First-principles data

| Compound | Case | Theory | Remark | Surface stress along the cell's 7.17 Å edge (positive if tensile) [N/m] | Surface stress perpendicular to the cell's 7.17 Å edge (positive if tensile) [N/m] | Magnitude of the shear surface stress along the cell's 7.17 Å edge [N/m] |
|---|---|---|---|---|---|---|
| free-standing (111) slab of polar orthorhombic (Pca21) ZrO2 with 5 cation layers | polar axis c, with 1 × (O replaced by N on the positive face and H⁺ added on the negative face) per 46 Å² cell | r²SCAN+rVV10 | not checked against measurements | 3.54 | 2.96 | 0.18 |